Na$_{3}$AlF$_{6}$ [P$\bar{3}$1c] by PBEsol => full-QHA α$_{V}$/3 at 300 K (PBEsol) 30.3 10⁻⁶/K, degree of compensation of positive thermal expansion by NTE modes at T = 300 K, calculated with PBEsol 5 %